Computed values

NiSi (Pnma, #62), rhodium diffusion by exchange with a vacancy, starting from Rh on Si's site and a vacancy of Si, whose lowest pair has Rh moved to Ni's site, axes b < a < c by r²SCAN (remark: not checked against measurements; may not be converged with the cell's size; the host rearranges differently round the pair and the lone vacancy) => solute–vacancy binding energy (positive = attractive) 0.63 eV